DFT results

r²SCAN+rVV10 run on wurtzite-structure GaN containing 4.17 at.% zinc and 4.17 at.% titanium relative to total cations, no applied stress, one quasirandom Ga44Zn2Ti2N48 supercell, single-domain homogeneous reversal by way of the h-BN-type structure (remark: not checked against measurements) finished: switching barrier = 436.1 meV per formula unit, energy of the reversed state relative to the start, with the dopants left in place = 0.8 meV per formula unit, spontaneous polarization (half the charge switched along c) = 133.3 μC/cm²
LDA run on wurtzite Al0.75Sc0.25N:Ti with 12.5% cation-site substitution and 4.17% of cation sites vacant for charge compensation, zero pressure, single Al28Sc12Ti6N48 SQS realization, lowest switching path found with all atoms free to move independently, 48 f.u. (remark: not checked against measurements; the saddle is unconfirmed) finished: switching barrier = 1.6 meV per formula unit
r²SCAN+rVV10 run on Mg-doped wurtzite ZnO with Mg on 33.3% of cation sites, biaxially strained (-2%) (0001) film, single Zn32Mg16O48 SQS, coherent polarization reversal through the layered hexagonal phase (remark: not checked against measurements) finished: switching barrier = 325.1 meV per formula unit, energy of the reversed state relative to the start, with the dopants left in place = -0.1 meV per formula unit
r²SCAN run on polar orthorhombic (Pca2_1) Hf0.5Zr0.5O2, Y on 6.25% of cation sites, Ti on 3.12% of cation sites, compensating O vacancies on 1.56% of O sites, no applied stress, one quasirandom Zr15Hf14Y2TiO63 supercell, single-domain homogeneous reversal, Pbcm-mediated, O crossing from one side of the cation planes to the other (remark: not checked against measurements) finished: switching barrier = 149.1 meV per formula unit, energy of the reversed state relative to the start, with the dopants left in place = 7.6 meV per formula unit, spontaneous polarization (half the charge switched along c) = 68.7 μC/cm²
GGA-PBEsol run on Pca2₁ HfO2 with 6.25% Al on cation sites, compensated by vacancies on 1.56% of O sites, -2% biaxially strained (001) film, disorder represented by a single Hf30Al2O63 SQS, concerted polarization flip via Pbcm as the oxygens pass between cations from one side of their plane to the other (remark: not checked against measurements) finished: switching barrier = 133.7 meV per formula unit, energy of the reversed state relative to the start, with the dopants left in place = 13.4 meV per formula unit, spontaneous polarization (half the charge switched along c) = 70.1 μC/cm²
r²SCAN run on cation–anion codoped Pca2₁ ZrO2 (La on 12.5% of cation sites, F on 6.25% of anion sites), zero pressure, single Zr28La4O60F4 SQS realization, lowest switching path found with all atoms free to move independently, 32 f.u. (remark: not checked against measurements) finished: switching barrier = 37.8 meV per formula unit
LDA run on cation-codoped polar orthorhombic Hf0.5Zr0.5O2 containing Lu (3.12% of cation sites) and Ta (3.12% of cation sites), no applied stress, one quasirandom Hf15Zr15LuTaO64 supercell, single-domain homogeneous reversal, Pbcm-mediated, O crossing from one side of the cation planes to the other (remark: not checked against measurements) finished: switching barrier = 146.5 meV per formula unit, energy of the reversed state relative to the start, with the dopants left in place = 0.4 meV per formula unit, spontaneous polarization (half the charge switched along c) = 66.8 μC/cm²
r²SCAN run on polar orthorhombic (Pca21) ZrO2 with Ti on 6.25% of the cation sites, (001) film at 0% biaxial strain, one quasi-random Zr30Ti2O64 cell, uniform polarization reversal with oxygen crossing the cation planes, through Pbcm (remark: not checked against measurements) finished: switching barrier = 136.2 meV per formula unit, energy of the reversed state relative to the start, with the dopants left in place = 0.2 meV per formula unit, spontaneous polarization (half the charge switched along c) = 71.4 μC/cm²
HSE06 on r²SCAN+rVV10 geometries run on Pca2₁ ZrO2 with 6.25% Y on cation sites, compensated by vacancies on 1.56% of O sites, uniform switching with polar-spacer interchange, (111) film, ε_biax = -2%, one quasirandom Zr30Y2O63 cell (remark: not checked against measurements) finished: switching barrier = 29.9 meV per formula unit
LDA run on Pca2₁ Hf0.5Zr0.5O2 with 6.25% Al on cation sites, compensated by vacancies on 1.56% of O sites, -2% biaxially strained (001) film, disorder represented by a single Hf15Zr15Al2O63 SQS, concerted polarization flip via Pbcm as the oxygens pass between cations from one side of their plane to the other (remark: not checked against measurements) finished: switching barrier = 119.9 meV per formula unit, energy of the reversed state relative to the start, with the dopants left in place = 13.9 meV per formula unit, spontaneous polarization (half the charge switched along c) = 71.4 μC/cm²
r²SCAN run on B-doped wurtzite Al0.67Sc0.33N with B on 8.33% of cation sites, (0001) film, -3% biaxial strain, one Al28Sc16B4N48 SQS, lowest-barrier unconstrained switching path found, 48 f.u. (remark: not checked against measurements) finished: switching barrier = 35.8 meV per formula unit
LDA run on Pca2₁ ZrO2 with 6.25% Cr on cation sites, compensated by vacancies on 1.56% of O sites, cell relaxed to zero stress, single Zr30Cr2O63 SQS, all units switched together via the tetragonal structure (remark: not checked against measurements) finished: switching barrier = 57.1 meV per formula unit, energy of the reversed state relative to the start, with the dopants left in place = 29.3 meV per formula unit, spontaneous polarization (half the charge switched along c) = 49.6 μC/cm²
r²SCAN+rVV10 run on Te-substituted Pca2₁ HfO2, 3.12% of cation sites, cell relaxed to zero stress, single Hf31TeO64 SQS, all units switched together via the tetragonal structure (remark: not checked against measurements) finished: switching barrier = 92.9 meV per formula unit, energy of the reversed state relative to the start, with the dopants left in place = 0.1 meV per formula unit, spontaneous polarization (half the charge switched along c) = 51.8 μC/cm²
r²SCAN run on Be-doped wurtzite ZnO with Be on 4.17% of cation sites, no applied stress, one quasirandom Zn46Be2O48 supercell, single-domain homogeneous reversal by way of the h-BN-type structure (remark: not checked against measurements) finished: switching barrier = 137.2 meV per formula unit, energy of the reversed state relative to the start, with the dopants left in place = 0.0 meV per formula unit, spontaneous polarization (half the charge switched along c) = 86.4 μC/cm²
r²SCAN+rVV10 run on Pca2₁ HfO2 with 3.12% Mg on cation sites, compensated by vacancies on 1.56% of O sites, (111) film, +2% biaxial strain, one Hf31MgO63 SQS, lowest-barrier unconstrained switching path found, 32 f.u. (remark: not checked against measurements; the path passes a structure below both polar states) finished: switching barrier = 29.4 meV per formula unit
GGA-PBEsol run on polar orthorhombic (Pca21) HfO2 with Sc on 6.25% of the cation sites, compensating vacancies on 1.56% of the O sites and uncompensated vacancies on 1.56% of the O sites, stress-free, one quasi-random Hf30Sc2O62 cell, lowest unconstrained path found for polarization reversal in 32 formula units (remark: not checked against measurements; a path that begins at a vacancy wasn't tried) finished: switching barrier = 50.5 meV per formula unit
LDA run on In-doped wurtzite AlN with In on 8.33% of cation sites, biaxially strained (-2%) (0001) film, single Al44In4N48 SQS, coherent polarization reversal through the layered hexagonal phase (remark: not checked against measurements) finished: switching barrier = 622.9 meV per formula unit, energy of the reversed state relative to the start, with the dopants left in place = 0.0 meV per formula unit, spontaneous polarization (half the charge switched along c) = 144.0 μC/cm²
GGA-PBEsol run on Pca2₁ ZrO2 with 18.8% Sc on cation sites, compensated by vacancies on 4.69% of O sites, zero pressure, single Zr26Sc6O61 SQS realization, lowest switching path found with all atoms free to move independently, 32 f.u. (remark: not checked against measurements; a more distorted form of the stress-free polar phase is lower) finished: switching barrier = 13.3 meV per formula unit
r²SCAN+rVV10 run on cation-codoped polar orthorhombic HfO2 containing Gd (12.5% of cation sites) and Nb (12.5% of cation sites), zero stress, single Hf24Gd4Nb4O64 SQS cell, homogeneous polarization switching with polar and spacer layers interchanged (remark: not checked against measurements) finished: switching barrier = 43.0 meV per formula unit, energy of the reversed state relative to the start, with the dopants left in place = -8.4 meV per formula unit, spontaneous polarization (half the charge switched along c) = 52.6 μC/cm²
LDA run on Mg-doped wurtzite ZnO with Mg on 75% of cation sites, zero pressure, single Mg36Zn12O48 SQS realization, lowest switching path found with all atoms free to move independently, 48 f.u. (remark: not checked against measurements; the path passes a structure below both polar states; its saddle is one of uniform reversal) finished: switching barrier = 9.4 meV per formula unit
r²SCAN+rVV10 run on polar orthorhombic (Pca21) Hf0.5Zr0.5O2 with Sc on 6.25% of the cation sites and compensating vacancies on 1.56% of the O sites, (111) film at +3% biaxial strain, one quasi-random Hf15Zr15Sc2O63 cell, uniform polarization reversal with oxygen crossing the cation planes, through Pbcm (remark: not checked against measurements) finished: switching barrier = 168.6 meV per formula unit, energy of the reversed state relative to the start, with the dopants left in place = -5.9 meV per formula unit, spontaneous polarization (half the charge switched along c) = 74.0 μC/cm², spontaneous polarization (normal to the film) = 41.5 μC/cm²
HSE06 on r²SCAN+rVV10 geometries run on Lu-doped wurtzite Al0.75Sc0.25N with Lu on 12.5% of cation sites, no applied stress, one quasirandom Al30Sc12Lu6N48 supercell, single-domain homogeneous reversal by way of the h-BN-type structure (remark: not checked against measurements) finished: switching barrier = 98.9 meV per formula unit
r²SCAN run on wurtzite AlN with Zn on 12.5% of the cation sites and Mo on 4.17% of the cation sites, stress-free, one quasi-random Al40Zn6Mo2N48 cell, uniform polarization reversal through the layered hexagonal structure (remark: not checked against measurements; a structure has almost no gap, so the k-mesh may be too coarse) finished: switching barrier = 198.8 meV per formula unit, energy of the reversed state relative to the start, with the dopants left in place = 4.8 meV per formula unit
LDA run on cation–anion codoped Pca2₁ HfO2 (Y on 12.5% of cation sites, F on 6.25% of anion sites), zero pressure, single Hf28Y4O60F4 SQS realization, lowest switching path found with all atoms free to move independently, 32 f.u. (remark: not checked against measurements) finished: switching barrier = 58.1 meV per formula unit